DFT results

(110)-oriented ScPt2In surface (space group P4/mmm, tetragonal), 21.9 Å film / DFT-LDA (remark: doubtful: it includes the strain energy of another functional's geometry) / surface energy γ: 1.24 J m-2
(11-20)-oriented Ti3Ru4Zn surface (space group R-3m, rhombohedral), 6.4 Å film / GGA-PBEsol / surface energy γ: 2.61 J m-2
BaOsCoO6 (space group P312), (11-20) surface, 10.2 Å film / GGA-PBEsol / surface energy γ: 0.79 J m-2
(11-20)-oriented TiNbMo4Ru2 surface (space group R-3m, rhombohedral), 4.4 Å film / r²SCAN / surface energy γ: 2.42 J m-2
(100)-oriented Ti5In2Sn surface (space group I4/mmm, tetragonal), 10.3 Å film / HSE (remark: doubtful: it includes the strain energy of another functional's geometry) / surface energy γ: 1.60 J m-2
CrRh (space group P4/mmm), (110) surface, 11.1 Å film / r²SCAN (remark: doubtful: the reference from which the result counts may be unsound) / surface energy γ: 1.48 J m-2
(010)-oriented Hf2RuSi2 surface (space group C2/m, monoclinic), 8.0 Å film / r²SCAN / surface energy γ: 2.58 J m-2
(110)-oriented MgSc3Ni2 surface (space group P4/mmm, tetragonal), 6.7 Å film / DFT-LDA (remark: doubtful: it includes the strain energy of another functional's geometry) / surface energy γ: 1.37 J m-2
(001)-oriented filled beta-Mn-type Mo3Pd2N surface, 10.2 Å film / r²SCAN / surface energy γ: 2.71 J m-2
(101)-oriented ZrV2Ga4 surface (space group I4/mmm, tetragonal), 4.0 Å film / HSE (remark: doubtful: it includes the strain energy of another functional's geometry) / surface energy γ: 1.60 J m-2
(001)-oriented Y2GeSb surface (space group Cmcm, orthorhombic), 6.1 Å film / HSE (remark: doubtful: it includes the strain energy of another functional's geometry) / surface energy γ: 1.13 J m-2
(010)-oriented SrAgCrTe3 surface (space group P21/m, monoclinic), 8.4 Å film / optB88-vdW (remark: doubtful: it includes the strain energy of another functional's geometry) / surface energy γ: 0.67 J m-2
(010)-oriented La5Ag4 surface (space group C2/m, monoclinic), 8.0 Å film / r²SCAN / surface energy γ: 0.81 J m-2
(10-10)-oriented CaHgSn surface (space group P63mc, hexagonal), 4.2 Å film / r²SCAN+SOC (remark: doubtful: it includes the strain energy of another functional's geometry) / surface energy γ: 0.84 J m-2
Sc5RuAl4 (space group P4/mmm), (110) surface, 9.3 Å film / optPBE-vdW (remark: doubtful: it includes the strain energy of another functional's geometry) / surface energy γ: 1.52 J m-2
(101)-oriented RhAuIn4 surface (space group P4/mmm, tetragonal), 3.7 Å film / r²SCAN+SOC (remark: doubtful: it includes the strain energy of another functional's geometry) / surface energy γ: 0.75 J m-2